First-principles data

Crystal & Symmetry & Case & Method & Remark & Highest-frequency Γ mode without LO–TO splitting [cm-1] \\
\hline
Sr2CrNbO6 & C2/m & +1% uniaxial strain along [010] & hybrid DFT (HSE06) & not the ground state; without LO-TO splitting & 852 \\